First-principles data

compound  system  method  remark  result
OH⁻-induced splitting of the Si–N bond of the water-solvated silicon nitride cluster Si(OH)<sub>3</sub>-N(SiH<sub>3</sub>)<sub>2</sub>  3 further explicit waters, etchant at 1 mol/L, associative path  LC-ωPBE-D3(BJ)/SMD//B3LYP-D4  this method missed its lab check; the change with temperature is unreliable; ωB97M-V's Si-N barriers are far below those from measured etch rates  base-10 logarithm of the per-bond Eyring rate in s⁻¹ at 80 °C and an etchant concentration of 1 mol L⁻¹ 1.1
m-HfO<sub>2</sub>(-111), initially bare, θ(HF) = 10.7 nm⁻²  1.31 nm² cell  r²SCAN+rVV10  a rebuilt layer, which a real surface needn't reach; from a provisional projection  average ICOHP of the intact O–Hf back bonds before surface modification (lifted surface O bonded to 2 added H) -6.18 eV; post-modification average ICOHP of the intact back-bonds to Hf from a raised surface O coordinated to 2 added H -3.23 eV
amorphous SiO2  reaction Si-O + H2O → Si-OH + H-O of one molecule with one Si-O bond, at one 1.63 Å bond picked for a low transition state, with the attacked Si bonded to 4 O, and the leaving O to 2 Si at an angle of 117° to the bond, in the product  r²SCAN+rVV10  a learned potential made the glass; the attacked bond doesn't fully break  q<sub>Bader</sub>(attacked Si) 3.25 e; net Bader charge on the departing O -1.52 e; partial charge (Bader) on the molecule's O -1.43 e; transferred-H Bader charge 0.71 e
H⁺-consuming reaction of aqueous [NbO(OH)₄(H₂O)]⁻ with Cl⁻ yielding [NbOCl(OH)₃(H₂O)]⁻ + H₂O  -  r²SCAN-D4/SMD//B3LYP-D4 with no outer waters and a literature proton hydration energy  not checked against measurements, and ωB97M-V/SMD's mean absolute error on binding constants is 8.1 log units  log K at 25 °C 11.9
Si-Si bond cleavage in SiH(SiH<sub>3</sub>)<sub>2</sub>-SiH<sub>3</sub> (a cluster model of silicon) by OH⁻ in aqueous solution  3 further explicit waters, etchant at 1 mol/L, associative path  LC-ωPBE-D3(BJ)/SMD//B3LYP-D4  this method missed its lab check; the change with temperature is unreliable  base-10 logarithm of the per-bond Eyring rate in s⁻¹ at 80 °C and an etchant concentration of 1 mol L⁻¹ -1.1
scandium- and chlorine-doped TiO<sub>2</sub> anatase (1 Sc in place of titanium and 1 Cl in place of oxygen in 8 formula units)  lowest arrangement found, stress-free, space group P1, the ideal anatase cell's axes a ≤ b  DFT-PBEsol  the same calculation in PBEsol on the r2SCAN+rVV10 structure missed its lab check; functionals give different space groups  high-frequency dielectric constant along a 6.37; ε^∞_bb 6.18; ε<sub>∞</sub> along c 6.03
neutral Ca atom interacting with a neutral Pb atom in vacuum  lowest electronic state found, spin-unrestricted  scalar-relativistic r²SCAN  -  ⟨S²⟩(R = 1.3 Å) 0.00; ⟨S²⟩(R = 1.4 Å) 0.00; ⟨S²⟩(R = 1.5 Å) 0.00; ⟨S²⟩(R = 1.6 Å) 0.00; ⟨S²⟩(R = 1.8 Å) 0.00; ⟨S²⟩(R = 2 Å) 2.01
the aqueous equilibrium [MoO3(OH)]⁻ + H2O2 ⇌ [MoO2(O2)(OH)]⁻ + H2O  ligand, in any protonation state: peroxide  LC-ωPBE-D3(BJ)/SMD//B3LYP-D4 with no outer waters  not checked against measurements, and ωB97M-V/SMD's mean absolute error on binding constants is 8.1 log units  log K at 25 °C 3.7